According to r2SCAN+U, a random alloy of GdTi0.5Al0.5O3 (space group Pnma) has a mean separation between nearest-neighbor titanium and oxygen atoms of 2.03 Å and a mean separation between nearest-neighbor aluminum and oxygen atoms of 1.94 Å.
According to r2SCAN+rVV10, the random-alloy phase of GexFe1−xSe2 (x = 0.875) (space group I-42d) has a mean separation between nearest-neighbor germanium and selenium atoms of 2.37 Å and a mean separation between nearest-neighbor iron and selenium atoms of 2.33 Å.
At the DFT (r2SCAN) level, a random alloy of In0.5Al0.5N (space group P63mc) shows a mean separation between nearest-neighbor indium and nitrogen atoms of 2.14 Å and a mean separation between nearest-neighbor aluminum and nitrogen atoms of 1.92 Å.
At the DFT (r2SCAN) level, the random-alloy phase of Cu2Cd0.875Zn0.125GeS4 (space group Pmn2_1) shows a mean separation between nearest-neighbor cadmium and sulfur atoms of 2.54 Å and a mean separation between nearest-neighbor zinc and sulfur atoms of 2.38 Å.
According to DFT (r2SCAN), the random-alloy phase of MgGexSi1−xAs2 (x = 0.5) (space group I-42d) has a mean separation between nearest-neighbor germanium and arsenic atoms of 2.43 Å and a mean separation between nearest-neighbor silicon and arsenic atoms of 2.36 Å.
According to DFT (r2SCAN), the random-alloy phase of YVxAs1−xO4 (x = 0.5) (space group I4_1/amd) has a mean separation between nearest-neighbor vanadium and oxygen atoms of 1.71 Å and a mean separation between nearest-neighbor arsenic and oxygen atoms of 1.69 Å.
According to DFT (r2SCAN), the random-alloy phase of Cu2ZnGe0.875Sn0.125S4 (space group I-42m) has a mean separation between nearest-neighbor germanium and sulfur atoms of 2.26 Å and a mean separation between nearest-neighbor tin and sulfur atoms of 2.42 Å.
According to r2SCAN+U, a random alloy of Sr2Co0.25Ca0.75WO6 (space group P-1) has a mean separation between nearest-neighbor cobalt and oxygen atoms of 2.15 Å and a mean separation between nearest-neighbor calcium and oxygen atoms of 2.28 Å.
At the r2SCAN+rVV10 level, the random-alloy phase of BxV1−xN (x = 0.933) (space group P6_3/mmc) shows a mean separation between nearest-neighbor boron and nitrogen atoms of 1.45 Å and a mean separation between nearest-neighbor vanadium and nitrogen atoms of 1.80 Å.
According to r2SCAN+rVV10, a random alloy of CuIn0.25Al0.75Te2 (space group I-42d) has a mean separation between nearest-neighbor indium and tellurium atoms of 2.79 Å and a mean separation between nearest-neighbor aluminum and tellurium atoms of 2.64 Å.
At the DFT (r2SCAN) level, the random-alloy phase of (ScxLu1−x)2O3 (x = 0.375) (space group Ia-3) shows a mean separation between nearest-neighbor scandium and oxygen atoms of 2.15 Å and a mean separation between nearest-neighbor lutetium and oxygen atoms of 2.22 Å.
At the DFT (r2SCAN) level, a random alloy of Zn0.25Mg0.75GeO3 (space group R-3) shows a mean separation between nearest-neighbor zinc and oxygen atoms of 2.14 Å and a mean separation between nearest-neighbor magnesium and oxygen atoms of 2.10 Å.
At the r2SCAN+rVV10 level, a random alloy of Ge0.633Pt0.367Te (space group Fm-3m) shows a mean separation between nearest-neighbor germanium and tellurium atoms of 2.92 Å and a mean separation between nearest-neighbor platinum and tellurium atoms of 2.80 Å.
At the DFT (r2SCAN) level, a random alloy of Al0.633Ru0.367As (space group F-43m) shows a mean separation between nearest-neighbor aluminum and arsenic atoms of 2.46 Å and a mean separation between nearest-neighbor ruthenium and arsenic atoms of 2.37 Å.
At the DFT (r2SCAN) level, the random-alloy phase of YVxP1−xO4 (x = 0.75) (space group I4_1/amd) shows a mean separation between nearest-neighbor vanadium and oxygen atoms of 1.70 Å and a mean separation between nearest-neighbor phosphorus and oxygen atoms of 1.55 Å.
At the DFT (r2SCAN) level, a random alloy of Gd2Ti0.5Ru1.5O7 (space group Fd-3m) shows a mean separation between nearest-neighbor titanium and oxygen atoms of 1.97 Å and a mean separation between nearest-neighbor ruthenium and oxygen atoms of 2.00 Å.